Al(CH3CH(CH2)CH3)Cl2 adsorbed on Al-terminated NiAl(100)
functional: detailed balance with unit sticking on rev-vdW-DF2
remark: this method missed its lab check on binding energies
log10 k_des (s⁻¹) at 200 °C: -10.0
log10 k_des (s⁻¹) at 300 °C: -5.2
log10 k_des (s⁻¹) at 400 °C: -1.8

Ir(100) with adsorbed CF3CHO
functional: detailed balance with unit sticking on optB88-vdW//rev-vdW-DF2
remark: the same calculation in rev-vdW-DF2 missed its lab check on binding energies
log10 k_des (s⁻¹) at 200 °C: 3.8
log10 k_des (s⁻¹) at 300 °C: 6.3
log10 k_des (s⁻¹) at 400 °C: 8.1

CH3CHO adsorbed on Al/Ru-terminated RuAl(110)
functional: detailed balance with unit sticking on rev-vdW-DF2
remark: this method missed its lab check on binding energies
log10 k_des (s⁻¹) at 200 °C: 1.5
log10 k_des (s⁻¹) at 300 °C: 4.3
log10 k_des (s⁻¹) at 400 °C: 6.3

CH3 adsorbate on Ni2Al3(10-11), Al-terminated
functional: detailed balance with unit sticking on RPBE//rev-vdW-DF2
remark: the same calculation in rev-vdW-DF2 missed its lab check on binding energies
log10 k_des (s⁻¹) at 200 °C: -7.3
log10 k_des (s⁻¹) at 300 °C: -3.3
log10 k_des (s⁻¹) at 400 °C: -0.6